Computed values

e + MoCl2(NH2) → NH2 + MoCl2+ + 2e (dissociative ionization, gas phase) by ωB97M-V//ωB97X-D3(BJ) (remark: not checked against measurements) => reaction threshold energy from thermochemistry at 0 K 12.32 eV
aqueous cleavage of the Si-O bond of Si(OH)3-OB(OH)3⁻ (a cluster model of borosilicate glass) by acid hydrolysis with H3O⁺, associative pathway, 3 additional explicit waters, etchant concentration 1 mol/L by LC-ωPBE-D3(BJ)/SMD//B3LYP-D4 (remark: this method missed its lab check) => activation free energy at 25 °C (largest rise from the reactants or any earlier minimum) 60.9 kJ/mol, log10 of the Eyring rate constant per bond (s⁻¹) at 25 °C and 1 M etchant 2.1
R-type H-MoTe2 homobilayer with AbA BcB registry, anion sites in capitals, lowest plane first, at a biaxial strain of +2% by rev-vdW-DF2 with spin-orbit coupling (remark: not checked against measurements) => energy spacing between the highest and second-highest valence bands at K 82 meV, ΔV (electrostatic potential averaged over atomic sites, top layer − bottom layer) -66.0 mV
SiCl4 on bare θ-TaN(0001) with an Ta outermost layer, molecular adsorbate, areal density 1.12 nm⁻² by RPA@PBEsol//r2SCAN+rVV10 (remark: not checked against measurements; the surface is metastable, as it has a lower form; at best metastable, as a reacted form is lower in r2SCAN+rVV10) => adsorption energy (negative if bound) -0.35 eV
CdTe (cadmium telluride) (F-43m, #216), interstitial Cl at the core of the 30° Shockley partial dislocation with Cd core atoms, Burgers vector 1/6⟨112⟩, line along ⟨110⟩, glide plane (111), core structure: glide set, unreconstructed, one defect per 18.5 Å of line by HSE06 on r2SCAN geometries (remark: the same calculation in r2SCAN missed its lab check in Si; includes the potential of a charged line, which depends on the cell) => dislocation binding energy of the defect with charge -1, positive if attractive 1.47 eV
the gas-phase ion-pair formation e⁻ + RuCl2(CO)3 → RuCl(CO)3⁺ + Cl⁻ + e⁻ by r2SCAN-D4//ωB97X-D3(BJ) (remark: not checked against measurements) => reaction threshold energy from thermochemistry at 0 K 7.56 eV
GaN (wurtzite), Fe content 25% of cation sites, single-domain, fully relaxed Ga36Fe12N48 supercell, one special quasi-random structure by HSE06 (remark: the same calculation in r2SCAN+rVV10 missed its lab check; an electronic state is unsure) => piezoelectric strain coefficient d33 3.2 pm/V, piezoelectric strain coefficient d31 -1.6 pm/V, piezoelectric strain coefficient d15 -2.5 pm/V, substrate-clamped piezoelectric response d33,f along c 2.21 pm/V
a-Ta2O5 at a surface coverage of 4.7 OH/nm², reaction O-H* + HfCp(NMe2)3 → O-Hf(C5H5)(NMe2)2* + HNMe2 (first ligand exchange), in-plane supercell area of 1.27 nm² by r2SCAN+rVV10 (remark: one patch of a glass that a learned potential made) => ε_HOMO of the starting slab relative to the vacuum level -6.64 eV, energy of the slab's lowest unoccupied state relative to the vacuum level before reaction -2.91 eV, energy of the slab's highest occupied state with respect to vacuum after reaction and desorption of any gaseous byproduct -4.89 eV, slab ε_LUMO referenced to the vacuum level (after the step, any evolved gas removed) -2.44 eV
unsupported 5-cation-layer ZrO2 (010) slab cleaved from the centrosymmetric orthorhombic Pbcn phase, orientation given in the axes of a 5.0 × 5.6 × 5.2 Å cell, both faces clean by PBEsol on r2SCAN+rVV10 geometries (remark: not checked against measurements) => energy of the parent bulk crystal relative to the bulk monoclinic (P21/c) phase 159.5 meV per cation
OSG (SiCOH) with two methyl groups per three Si atoms (modeled as Si27C18O45H54), reaction Si-CH3 + H2S → Si-SH + CH4 of one molecule with one Si-CH3 bond, lowest of all such bonds tested by r2SCAN+rVV10 (remark: this method missed its lab check on reaction energies; the glass is a bond-switching model) => ΔE_rxn (vs. free molecule + empty glass, by-product removed to the gas phase, negative = favourable) -0.73 eV
amorphous SiO2 with 4.1 OH per nm², (cyclopentadienyl)tris(dimethylamido)hafnium adsorbed on a full inhibitor layer of acetic acid (bound by AcOH + OH* → C2H3O2* + H2O; 3.4 per nm²), less one molecule per cell,, 1.45 nm² cell by r2SCAN+rVV10 (remark: one patch of a glass that a learned potential made; the slab has a lower form) => nearest-neighbor distance from the molecule's H to inhibitor O 2.42 Å, precursor Hf height relative to the top of the undisturbed layer (highest heavy atom) 0.4 Å, sum of the Bader net atomic charges over the adsorbed molecule 0.03 e
a-HfO2 with a surface OH coverage of 6.7 per nm², CF3COOH adsorbed, cell footprint 1.19 nm², gas pressure set to 10 Pa by transition-state theory on r2SCAN+rVV10 (remark: not checked against measurements; one patch of a glass that a learned potential made) => log10 of the fractional coverage of physisorbed or chemisorbed intact molecules in equilibrium with the gas at 250 °C, not counting reactions -2.6
one Cs atom on free-standing monolayer h-BN with a six-atom hole (one ring) whose 6 rim atoms each carry one H by rev-vdW-DF2 on r2SCAN+rVV10 geometries (remark: not checked against measurements) => trans-sheet penetration energy barrier measured from the as-landed position 2.64 eV
N in place of one Si atom 0.5 Å below the Si-terminated tetragonal WSi2(112) surface, N relaxes off the site by rev-vdW-DF2 => Δz of N from the topmost clean-surface atoms (positive outward) 0.43 Å, off-site displacement of N 1.83 Å, nearest-neighbor N–Si distance 1.73 Å, nearest-neighbor N–W distance 1.89 Å, Bader charge of the nitrogen atom -1.45 e, maximum host-atom displacement 0.45 Å
clean Ru(0001), tricarbonyl(trimethylenemethane)ruthenium adsorbed on a full inhibitor layer of butanethiol (bound by BuSH → C4H9S* + ½ H2; 5.7 per nm²), cell footprint 1.57 nm², gas pressure set to 10 Pa by transition-state theory on rev-vdW-DF2//r2SCAN+rVV10 (remark: not checked against measurements; with estimated vibrations) => log10 of the fractional coverage of physisorbed or chemisorbed intact molecules in equilibrium with the gas at 250 °C, not counting reactions -11.5
gas-phase reaction GaEt3(PH3) → GaEt3 + PH3 by a collision-limit estimate on ωB97M-V//PBE0-D3(BJ) (remark: not checked against measurements; at the collision or kT/h limit) => common logarithm of an upper bound on the high-pressure-limit rate constant in s⁻¹ at 200 °C 13.0